First-principles data

formula & system & theory & remark & quadrupole coupling C_Q of ¹⁷O [MHz] \\
\hline
reduced-density amorphous InGaZnO4 (ρ = 5.24 g cm⁻³) & O atom (bonded to 2 In, 1 Ga and 1 Zn at 1.86 to 2.41 Å), no defects, quench #7 & HSE06 on r2SCAN geometries & such values missed their lab check; a learned potential made the glass & 3.14 \\